Simulation summary

crystal	space group	system	theory	remark	result
Cs₃RbSr₄Sb₄	I4mm	-	PBEsol	-	electron band mass 0.22 mₑ
CdZn₇SeTe₇	Pm	neutral H interstitial (Hᵢ), 32-atom cell	SG4	-	calculated max. energy gap near EF 0.762 eV; calculated HOMO-LUMO gap 0.000 eV
CoPtNi3	I4mm	(110) surface, 3.6 Å film	HSE06	-	work function Φ 4.83 eV
Bi5Se8	F-43m	-	OFR2	-	calculated energy band gap 0.00 eV
LaH₂Cl	-	neutral vacant La site (Va_La) in a sheet, 72-atom cell	r2SCAN	-	cell spin magnetic moment 1 Bohr magnetons; largest single-site spin moment (m_max) 0.052 Bohr magnetons
LuLaO2	R-3m	neutral La vacancy, 28-atom cell, from the pure elements	LDA	doubtful: it includes the strain energy of another functional's geometry	formation energy E_f 1.77 eV
TiRhCo4	F-43m	neutral Rh-on-Ti antisite, 24-atom cell	PBEsol	doubtful	DOS near EF (about ±0.4 eV) 1.273 states/eV per atom; spin polarisation of the electronic states near the Fermi level -53.21 %; cell spin magnetic moment 27.07 Bohr magnetons; largest single-site spin moment (m_max) 1.656 Bohr magnetons
Ru3Ir2NiAl2	P4/mmm	(110) surface, 5.8 Å film	r2SCAN	-	work function Φ 5.00 eV
IrNiSi	P4/nmm	-	BLYP	-	DOS near EF (about ±0.4 eV) 0.805 states/eV per atom
LaAu2GaSi	P4/nmm	-	PET-MAD-S 1.6 (machine-learned potential)	without LO-TO splitting	highest optical phonon frequency at Γ 387 1/cm
Sr₄Hf₃TiO₁₂	P-1	As-on-O substitution (As_O) (site 5 of 6), 1 in 24	PBEsol	-	cell parameter a 5.776 angstrom; length of lattice vector b 5.806 angstrom; unit cell dimension c 8.119 angstrom; average of the 2 shortest interatomic distances from the doping site 2.493 angstrom; change in average atomic volume 4.138 %
Zn₄Al₃	P6₃/m	-	optB86b-vdW	-	DOS near EF (about ±0.4 eV) 0.356 states/eV per atom